atomic fluorine adsorbed on Si-terminated NiSi2(111)
functional: r²SCAN+rVV10//rev-vdW-DF2
remark: the same calculation in rev-vdW-DF2 missed its lab check on binding energies
harmonic free energy of adsorption at 10 Pa (200 °C): -4.33 eV
harmonic free energy of adsorption at 10 Pa (300 °C): -4.12 eV
harmonic free energy of adsorption at 10 Pa (400 °C): -3.92 eV

SiI4* on Si-terminated CoSi2(111)
functional: rev-vdW-DF2
remark: this method missed its lab check on binding energies
harmonic free energy of adsorption at 10 Pa (200 °C): 0.61 eV
harmonic free energy of adsorption at 10 Pa (300 °C): 0.88 eV
harmonic free energy of adsorption at 10 Pa (400 °C): 1.14 eV

CH3CH(CH3)CH3 on Si-terminated tetragonal WSi2(112)
functional: r²SCAN+rVV10//rev-vdW-DF2
remark: the same calculation in rev-vdW-DF2 missed its lab check on binding energies
harmonic free energy of adsorption at 10 Pa (200 °C): 0.70 eV
harmonic free energy of adsorption at 10 Pa (300 °C): 0.92 eV
harmonic free energy of adsorption at 10 Pa (400 °C): 1.13 eV

AlH2Cl adsorbed on Mo(110)
functional: r²SCAN+rVV10//rev-vdW-DF2
remark: the same calculation in rev-vdW-DF2 missed its lab check on binding energies; some starts fell apart, so it may be short-lived
harmonic free energy of adsorption at 10 Pa (200 °C): -2.21 eV
harmonic free energy of adsorption at 10 Pa (300 °C): -1.96 eV
harmonic free energy of adsorption at 10 Pa (400 °C): -1.72 eV

HCN adsorbed on Si/Ti-terminated Ti5Si3(0001)
functional: rev-vdW-DF2
remark: this method missed its lab check on binding energies; the program warned about an electronic state
harmonic free energy of adsorption at 10 Pa (200 °C): -2.91 eV
harmonic free energy of adsorption at 10 Pa (300 °C): -2.65 eV
harmonic free energy of adsorption at 10 Pa (400 °C): -2.39 eV

Ru(tmm)(CO)3 adsorbed on Ru(10-11), tmm: trimethylenemethane
functional: RPBE//rev-vdW-DF2
remark: the same calculation in rev-vdW-DF2 missed its lab check on binding energies
harmonic free energy of adsorption at 10 Pa (200 °C): -0.30 eV
harmonic free energy of adsorption at 10 Pa (300 °C): 0.01 eV
harmonic free energy of adsorption at 10 Pa (400 °C): 0.32 eV

AlFI2 on the Al/Ir-terminated (110) surface of IrAl
functional: r²SCAN+rVV10//rev-vdW-DF2
remark: the same calculation in rev-vdW-DF2 missed its lab check on binding energies; some starts fell apart, so it may be short-lived
harmonic free energy of adsorption at 10 Pa (200 °C): -2.17 eV
harmonic free energy of adsorption at 10 Pa (300 °C): -1.90 eV
harmonic free energy of adsorption at 10 Pa (400 °C): -1.63 eV

SiH2Br2 surface species on tetragonal MoSi2(110) with Mo and Si in the outermost layer
functional: RPBE//rev-vdW-DF2
remark: the same calculation in rev-vdW-DF2 missed its lab check on binding energies; a pose with a barely broken bond is lower; some starts fell apart, so it may be short-lived
harmonic free energy of adsorption at 10 Pa (200 °C): 0.34 eV
harmonic free energy of adsorption at 10 Pa (300 °C): 0.60 eV
harmonic free energy of adsorption at 10 Pa (400 °C): 0.85 eV